formula, symmetry, functional, remark, B_0 [GPa], lab value
Ti3CN, R3m, PET-OMat-S (machine-learned potential), doubtful: the cell is unstable against strain in DFT, 170, -
RuAgCu2, P3m1, PET-OMAD-S (machine-learned potential), -, 174, -
TaW2Ti, Pmmm, DFT (PBEsol), -, 236, -
AgAl3, I4/mmm, r2SCAN meta-GGA, -, 94, -
B1 LiCl, -, PBE+D3(BJ), -, 37, bulk modulus 29.7 GPa (ultrasonic)
rock salt RbCl, Fm-3m, DFT (PBEsol), -, 17, "bulk modulus 15.6 GPa (rocksalt, 293 K)"
Mg4Ag4BiSb3, P-43m, DFT (PBEsol), -, 65, -
CaPd2P2, I4/mmm, DFT (PBEsol), -, 128, -